Computed values

When Cu7 In1 Pd24 S14 [Cm] is calculated with r²SCAN, the mass per unit volume is 8.32 g cm⁻³, the energy relative to competing phases is 38 meV/atom, the energy of cohesion is 4.01 eV atom⁻¹ and the Fermi-level density of states is 0.37 per eV per atom.